Simulation summary

[Fe(CH₃N₅)(OH)(H₂O)₄]2+ in water, octahedral, sextet, ligand bound by 1 ring N, protonated at ring N; ligand, in any protonation state: 5-aminotetrazolate; ωB97M-V/SMD//B3LYP-D4 with no outer waters; E_HOMO: -9.831 eV; lowest virtual orbital energy εL (possibly a diffuse state): -1.613 eV; implicit solvation energy: -879.9 kJ mol⁻¹; magnitude of the dipole moment with the center of mass as origin: 9.80 D
methyl-terminated amorphous SiO₂ with residual OH (2.8 Si-CH₃ and 1.4 OH per nm²), a model of SiOCH, reaction C3H9OSi* + H* → C3H10OSi at a full inhibitor layer of hexamethyldisilazane (bound by SiMe3(NHSiMe3) + H* → SiC3H9* + SiC3H11N; 0.7 per nm²), 1.45 nm² supercell; r2SCAN+rVV10 (remark: this method missed its lab check on layers' densities and losses; from a constrained structure, not a true saddle; one patch of a glass that a learned potential made; the products lie above the transition state; the saddle may be that of another motion; the slab may have a lower form); activation energy: 5.67 eV